clean amorphous InGaZnO4 surface, surface O atom (bonded to Zn, and to Ta of the adsorbate; 0.3 Å below the adsorbate-free surface's top heavy atom) beside reacted Ta(NMe2)5 (split into C8H24N4Ta (on Ga and O) and C2H6N (on Ga)), areal coverage of 0.86 per square nanometer | r²SCAN+rVV10 (remark: one small patch, and a learned potential made the glass; other products may be lower) | O–Zn bond length 1.96 Å | oxygen–tantalum bond distance to the adsorbate 1.89 Å
hydroxylated wurtzite ZnO(0001), with 5.6 bridging OH per nm², surface O atom (bonded to Zn, and to Zr of the adsorbate; accepting an H bond from O; 0.5 Å above the adsorbate-free surface's top heavy atom) beside the adsorbed product of the step O-H* + Zr(NMe2)4 → O-Zr(NMe2)3* + HNMe2, coverage 0.92 per nm² | r²SCAN+rVV10 (remark: the slab has an unscreened polarization field; the product may have lower forms) | O–Zn bond length 1.94 Å | oxygen–zirconium bond distance to the adsorbate 1.88 Å | r(H···A) as hydrogen-bond acceptor from O–H 2.01 Å